DFT results

VMnRuGe in F-43m, #216; r2SCAN meta-GGA; first-neighbor distance r(Mn–Ge): 2.53 Å; first-neighbor distance r(V–Mn): 2.53 Å; first-neighbor distance r(V–Ru): 2.53 Å